{"compound": "Ti4GeSi3", "space_group": "P21/m", "method": "r2SCAN", "superconducting Tc (mu* = 0.10) [K]": 0.00, "superconducting Tc (mu* = 0.16) [K]": 0.00}
{"compound": "NiPtSi2", "space_group": "P21/m, monoclinic", "method": "r2SCAN", "superconducting Tc (mu* = 0.10) [K]": 1.1, "superconducting Tc (mu* = 0.16) [K]": 0.20}
{"compound": "Pd5TlP", "space_group": "P4/mmm, tetragonal", "method": "PBEsol + SOC", "superconducting Tc (mu* = 0.10) [K]": 0.00, "superconducting Tc (mu* = 0.16) [K]": 0.00}
{"compound": "ZrNi4P2", "space_group": "P42/mnm, tetragonal", "method": "r2SCAN", "superconducting Tc (mu* = 0.10) [K]": 1.2, "superconducting Tc (mu* = 0.16) [K]": 0.20}
{"compound": "TiW3", "space_group": "Fm-3m, cubic", "method": "PBEsol + SOC", "superconducting Tc (mu* = 0.10) [K]": 0.27, "superconducting Tc (mu* = 0.16) [K]": 0.00}
{"compound": "Y5SbP4", "space_group": "R-3m, rhombohedral", "method": "PBEsol + SOC", "superconducting Tc (mu* = 0.10) [K]": 0.00, "superconducting Tc (mu* = 0.16) [K]": 0.00}
{"compound": "YZnSn2", "space_group": "P4/nmm, tetragonal", "method": "PBEsol + SOC", "superconducting Tc (mu* = 0.10) [K]": 1.8, "superconducting Tc (mu* = 0.16) [K]": 0.84}
{"compound": "HfZr2B6", "space_group": "P6/mmm", "method": "PBEsol + SOC", "superconducting Tc (mu* = 0.10) [K]": 0.00, "superconducting Tc (mu* = 0.16) [K]": 0.00}
{"compound": "NiIrZn2", "space_group": "P4/mmm, tetragonal", "method": "PBEsol + SOC", "superconducting Tc (mu* = 0.10) [K]": 0.00, "superconducting Tc (mu* = 0.16) [K]": 0.00}
{"compound": "LaNi2Si2", "space_group": "I4/mmm, tetragonal", "method": "r2SCAN", "superconducting Tc (mu* = 0.10) [K]": 1.4, "superconducting Tc (mu* = 0.16) [K]": 0.33}
{"compound": "rutile IrO2", "method": "PBEsol + SOC", "superconducting Tc (mu* = 0.10) [K]": 0.00, "superconducting Tc (mu* = 0.16) [K]": 0.00}
{"compound": "Y3Pd2AgIn3", "space_group": "P-62m, hexagonal", "method": "r2SCAN", "superconducting Tc (mu* = 0.10) [K]": 0.38, "superconducting Tc (mu* = 0.16) [K]": 0.00}